Computed values

unmodified copper (110), ordered monolayer of the thiol C8H18S (R-SH → RS* + ½ H2, R = octyl), 3.72 molecules per nm², 1 per cell by rev-vdW-DF2 (remark: this kind of calculation missed its lab check; without the metal adatoms that real thiolates bind; such changes were mostly too negative; a thicker slab binds a little more weakly) => work function change upon coating -0.67 eV
bare W(110), ordered monolayer of the carboxylic acid C11H5F17O2 (R-COOH → RCOO* + ½ H2, R = 1H,1H,2H,2H-perfluorodecyl), 2.83 molecules per nm², 1 per cell by rev-vdW-DF2 (remark: this kind of calculation missed its lab check; such changes were mostly too negative; a carboxylate has bent over, and binds through its carbon too) => work function change upon coating 0.53 eV
bare (001) facet of the β polymorph of Mo2N, ordered monolayer of the carboxylic acid C19H38O2 (R-COOH → RCOO* + ½ H2, R = octadecyl), 5.54 molecules per nm², 1 per cell by r²SCAN+rVV10 on rev-vdW-DF2 geometries (remark: this kind of calculation missed its lab check; r2SCAN+rVV10's magnetism here may be an artefact; such changes were mostly too negative) => work function change upon coating -0.91 eV
bare NiAl(110), ordered monolayer of the thiol C12H26S (R-SH → RS* + ½ H2, R = dodecyl), 4.33 molecules per nm², 1 per cell by rev-vdW-DF2 (remark: this kind of calculation missed its lab check; such changes were mostly too negative) => work function change upon coating -1.30 eV
pristine α-Al2O3(1-102), ordered monolayer of the amine C8H19N (R-NH2 → RNH2*, R = octyl), 2.74 molecules per nm², 2 per cell by rev-vdW-DF2 (remark: this kind of calculation missed its lab check; such changes were mostly too negative) => work function change upon coating (vacuum level shift, no band bending) -1.70 eV
bare TiC(100), ordered monolayer of the phosphonic acid C4H11O3P (R-PO(OH)2 → RPO3H* + ½ H2, R = butyl), 3.57 molecules per nm², 1 per cell by optB88-vdW on rev-vdW-DF2 geometries (remark: this kind of calculation missed its lab check; such changes were mostly too negative; noisy by about 0.05 eV) => work function change upon coating -0.16 eV
hydroxylated wurtzite ZnO(0001), with 5.6 bridging OH per nm², ordered monolayer of the silanetriol C10H7F17O3Si (O-H* + R-Si(OH)3 → O-Si(OH)2R* + H2O, R = 1H,1H,2H,2H-perfluorodecyl), 3.7 molecules per nm², 2 per cell by optB88-vdW on rev-vdW-DF2 geometries (remark: this kind of calculation missed its lab check; the polar slab has an unscreened field; such changes were mostly too negative; the silanes aren't cross-linked; protons moved, so the layer isn't quite the equation's product; includes a rearrangement of the surface) => work function change upon coating (vacuum level shift, no band bending) 4.16 eV
bare SnO2(110) in the rutile structure, ordered monolayer of the thiol C11H24OS (R-SH → RS* + H*, R = 11-hydroxyundecyl, H* on a surface anion), 2.33 molecules per nm², 1 per cell by BEEF-vdW on rev-vdW-DF2 geometries (remark: this kind of calculation missed its lab check; sensitive to the slab's thickness; such changes were mostly too negative) => work function change upon coating (vacuum level shift, no band bending) -0.23 eV
clean GaN(10-10) surface, ordered monolayer of the sulfonic acid C4H10O3S (R-SO3H → RSO3* + H*, R = butyl, H* on a surface anion), 2.43 molecules per nm², 2 per cell by optB88-vdW on rev-vdW-DF2 geometries (remark: this kind of calculation missed its lab check; such changes were mostly too negative) => work function change upon coating (vacuum level shift, no band bending) -0.26 eV
unmodified nickel (111), ordered monolayer of the thiol C11H25NS (R-SH → RS* + ½ H2, R = 11-aminoundecyl), 3.85 molecules per nm², 1 per cell by BEEF-vdW on rev-vdW-DF2 geometries (remark: this kind of calculation missed its lab check; such changes were mostly too negative) => work function change upon coating -2.22 eV
bare TiO2(110) in the rutile structure, ordered monolayer of the thiol C7H8S (R-SH → RS* + H*, R = benzyl, H* on a surface anion), 5.23 molecules per nm², 2 per cell by rev-vdW-DF2 (remark: this kind of calculation missed its lab check; sensitive to the slab's thickness; such changes were mostly too negative; not every molecule is bonded to the surface; protons moved, so the layer isn't quite the equation's product) => work function change upon coating (vacuum level shift, no band bending) -1.58 eV
bare Re(0001), ordered monolayer of the carboxylic acid C19H38O2 (R-COOH → RCOO* + ½ H2, R = octadecyl), 3.81 molecules per nm², 1 per cell by optB88-vdW on rev-vdW-DF2 geometries (remark: this kind of calculation missed its lab check; such changes were mostly too negative; noisy by about 0.05 eV) => work function change upon coating -1.66 eV